Simulation summary

When a surface Si atom (bonded to 3 Si, and to Si of the adsorbate; 0.2 Å below the adsorbate-free surface's top heavy atom) beside the adsorbed product of the step SiMe3(NMe2) → SiMe3* + NMe2* on bare Si(100) in the p(2×2) buckled-dimer reconstruction (at a coverage of 0.85/nm²) is calculated with r²SCAN+rVV10 (remark: the product may have lower forms), the shortest Si-Si bond distance is 2.36 Å, the Si-Si bond length (max) is 2.44 Å and the silicon–silicon bond length to the adsorbed species is 2.36 Å.